Computed values

r2SCAN molecular dynamics run on bare amorphous Al2O3, recoil ejection of Al from the surface, kick along the outward normal to the Al atom, which has 4 Al-O bonds to the surface and lies 1.23 Å below the highest atom, 1.11 nm² cell at 0 K, one trajectory after a recoil of 19.55 eV (remark: a learned potential made the glass) finished: site-projected magnetic moment of the Al (atomic spheres) at 4.62 fs = 0.00 μB, site-projected magnetic moment of the Al (atomic spheres) at 9.54 fs = 0.00 μB, site-projected magnetic moment of the Al (atomic spheres) at 14.04 fs = 0.20 μB, site-projected magnetic moment of the Al (atomic spheres) at 20.08 fs = 0.24 μB, site-projected magnetic moment of the Al (atomic spheres) at 27.04 fs = 0.01 μB, site-projected magnetic moment of the Al (atomic spheres) at 33.41 fs = 0.00 μB
r2SCAN molecular dynamics run on F/Al(111) at a coverage of 29.0 atoms/nm², recoil ejection of Al from the surface, kick along the outward normal to the Al atom, which has 6 Al-F and 3 Al-Al bonds to the surface and lies 0.98 Å below the highest atom, 0.83 nm² cell at 0 K, one trajectory after a recoil of 22.91 eV finished: site-projected magnetic moment of the Al (atomic spheres) at 4.28 fs = 0.00 μB, site-projected magnetic moment of the Al (atomic spheres) at 8.94 fs = 0.00 μB, site-projected magnetic moment of the Al (atomic spheres) at 13.04 fs = 0.15 μB, site-projected magnetic moment of the Al (atomic spheres) at 18.05 fs = 0.27 μB, site-projected magnetic moment of the Al (atomic spheres) at 22.48 fs = 0.28 μB, site-projected magnetic moment of the Al (atomic spheres) at 28.44 fs = 0.15 μB